Computed values

Calculations on a Sb_Si center (site 2 of 2) in pseudowollastonite-type SrSiO₃ (substituted fraction x = 1/6) with HSE yield a theoretical gap between filled and empty levels of 2.120 eV, a net spin moment of the cell of 1 μB and a largest spin moment on one atom of 0.282 μB.
Calculations on a (010)-oriented monoclinic double perovskite Sr₂ScNbO₆ surface (8.5 Å slab) with optPBE-vdW yield an electron affinity of 3.10 eV.
With HSE, we obtain for SrCa2Zn5Ga4 in C2 a formation energy of -0.32 eV/atom.
Calculations on Co₃Cu₄ in R3m, no. 160 with MACE-MPA-0 (machine-learned potential) yield a volume of 11.5 Å³/atom.